Simulation summary

GaGeSb [P-3m1]
functional: HSE06
calculated band gap Eg: 0.0 eV

PuSnBr6 [C2/m]
functional: r2SCAN+rVV10
effective hole mass mh parallel to [101]: 1.5 m_0
hole effective mass along the b axis: 6.0 m_0
effective hole mass mh parallel to [10−1]: 6.9 m_0

BaNiMo2O8 [R-3]
functional: HSE06
calculated band gap Eg: 4.8 eV

CeCr4Al8 [I4/mmm]
functional: r²SCAN
logarithmic volume derivative of the magnetic moment: 1.04
B: 88.8 GPa

Sc5Mg4Ni [P4/mmm]
functional: r²SCAN
K0: 57 GPa

FeAuF6 [R-3]
functional: r2SCAN+U
depth of the other spin channel's band edge below the valence band maximum: 0.88 eV
opposite-spin conduction band edge above the CBM: 1.41 eV

Ca2Ag2Au3 [C2/m]
functional: r²SCAN
atomic volume: 22 Å³/atom

NiSn [Pbam]
functional: r²SCAN
shear modulus G: 60.4 GPa
E-modulus: 157 GPa
Poisson ratio: 0.30
ρ: 9.01 g/cc
B: 130 GPa
universal elastic anisotropy index: 0.24